Simulation summary

PET-OMAD-S (machine-learned potential) gives BaLaNiO4 [Cmcm] a shear modulus (Hill average) of 49.84 GPa, a Young's modulus (Hill average) of 132.2 GPa, a highest zone-centre vibration of the computed cell of 534.1 cm⁻¹, a Poisson's ratio (Hill average) of 0.327, a longitudinal speed of sound in a polycrystal of 5.274 km/s and a transverse speed of sound in a polycrystal of 2.676 km/s.

MACE-MPA-0+D3(BJ) (machine-learned potential) gives ordered InSe0.75S0.25 [Pm] a shear modulus (Hill average) of 17.04 GPa, a Young's modulus (Hill average) of 42.89 GPa and a Poisson's ratio (Hill average) of 0.258.

PET-MAD-S 1.6 (machine-learned potential) predicts that SrAu2SnSeS3 [P1] has a shear modulus (Hill average) of 8.77 GPa, a Young's modulus (Hill average) of 23.56 GPa, a highest zone-centre vibration of the computed cell of 339.3 cm⁻¹, a Poisson's ratio (Hill average) of 0.344, a longitudinal speed of sound in a polycrystal of 2.470 km/s and a transverse speed of sound in a polycrystal of 1.206 km/s.

EAM (force field) predicts that MgPd6Ag5 [Cmmm] (remark: doubtful: it relaxed to a cell whose proportions differ from the given one's by over 8%) has a shear modulus (Hill average) of 35.82 GPa, a Young's modulus (Hill average) of 98.34 GPa, a Poisson's ratio (Hill average) of 0.373, a longitudinal speed of sound in a polycrystal of 4.122 km/s, a transverse speed of sound in a polycrystal of 1.857 km/s and an elastic Debye temperature of 247.4 K.

PET-OMat-S (machine-learned potential) predicts that Y2RhAl8 [P4/mmm] has a shear modulus (Hill average) of 60.96 GPa, a Young's modulus (Hill average) of 148.0 GPa, an elastic constant C11 of 173.7 GPa, an elastic constant C12 of 36.62 GPa, an elastic constant C13 of 45.93 GPa and an elastic constant C33 of 170.6 GPa.

PET-OMAD-S (machine-learned potential) gives LaY5As6 [C2/m] a shear modulus (Hill average) of 41.29 GPa, a Young's modulus (Hill average) of 103.8 GPa, a highest zone-centre vibration of the computed cell of 196.6 cm⁻¹, a Poisson's ratio (Hill average) of 0.257, a longitudinal speed of sound in a polycrystal of 4.657 km/s and a transverse speed of sound in a polycrystal of 2.665 km/s.

PET-MAD-S 1.6 (machine-learned potential) predicts that NbMo5W [Pm] has a shear modulus (Hill average) of 88.21 GPa, a Young's modulus (Hill average) of 226.9 GPa, a highest zone-centre vibration of the computed cell of 225.8 cm⁻¹, an energy of mixing from NbMo6 and NbW6 in the R-3m structure of 8.751 meV/atom, a Poisson's ratio (Hill average) of 0.286 and a longitudinal speed of sound in a polycrystal of 5.135 km/s.

PBEsol predicts that Al3BP4 [Cm] has a shear modulus (Hill average) of 55.73 GPa, a Young's modulus (Hill average) of 140.4 GPa, a Poisson's ratio (Hill average) of 0.260, a Vickers hardness (empirical estimate) of 8.416 GPa, a longitudinal speed of sound in a polycrystal of 8.326 km/s and a transverse speed of sound in a polycrystal of 4.743 km/s.